{"formula": "ScRuCo2C", "sg": "P4/mmm, #123", "case": "+2% biaxial strain in the (001) plane, other dimensions held", "xc": "HSE06 hybrid DFT", "remark": "doubtful", "wavenumber of the lowest-lying optical phonon at the Brillouin zone centre (negative if imaginary) [1/cm]": 154.3}
{"formula": "YScCuAg", "sg": "P4mm", "xc": "GGA-PBEsol", "ρ(300 K) [μΩ-cm]": 30.3}
{"formula": "magnesium boron nitride", "sg": "P4/mmm, #123", "case": "+1.2% shear strain between [110] and [001]", "xc": "PET-OMAD-S (machine-learned potential)", "E_strained − E_unstrained [meV atom⁻¹]": 0.191, "shearing stress (τ) [GPa]": 0.468}
{"formula": "Ba2SrMn2O8", "sg": "R-3m, #166", "xc": "r2SCAN meta-GGA", "remark": "doubtful", "harmonic mean of the directional hole effective masses [m_e]": 4.653}
{"formula": "Ga2Al3As4Sb", "sg": "R3m, #160", "xc": "HISS", "theoretical electronic band gap [eV]": 1.35}
{"formula": "WNbSiGe", "sg": "Pmm2", "xc": "PET-OMAD-S (machine-learned potential)", "wavenumber of the lowest-lying optical phonon at the Brillouin zone centre (negative if imaginary) [1/cm]": 96.01}
{"formula": "La2OTe2", "sg": "Ibam", "xc": "r2SCAN meta-GGA", "volume [Å³ per atom]": 28.5}
{"formula": "LaO2", "sg": "Immm, #71", "xc": "CAM-B3LYP", "theoretical electronic band gap [eV]": 7.84}
{"formula": "dicopper tin trisulfide", "sg": "Imm2, #44", "case": "+2% biaxial strain in the (001) plane", "xc": "MACE-MPA-0 (machine-learned potential)", "wavenumber of the lowest-lying optical phonon at the Brillouin zone centre (negative if imaginary) [1/cm]": 69.10}
{"formula": "GaAlTe3", "sg": "Cmc21", "xc": "HSE06+D3(BJ)", "conduction-band effective mass [m_e]": 0.38}
{"formula": "VSn2Se6", "sg": "R-3", "xc": "HSE06+D3(BJ)", "remark": "not the ground state; doubtful", "formation energy per atom [eV atom⁻¹]": -0.44}
{"formula": "MgCu5", "sg": "P6/mmm, #191", "xc": "HSE06 hybrid DFT", "density of states N(E) averaged over approximately EF ± 0.2 eV [states/eV per atom]": 0.262, "VRH shear modulus G [GPa]": 37.97, "E_Hill [GPa]": 100.7, "C11 [GPa]": 143.4, "C12 [GPa]": 75.13, "C13 [GPa]": 59.99}